First-principles data

We ran rev-vdW-DF2 on Sr substituting for Pb in Rb2ThPbS4 (space group P2/m) (1 in 4) and found that its computed largest energy gap near the Fermi level is 2.023 eV and its computed energy gap between occupied and unoccupied states is 2.023 eV.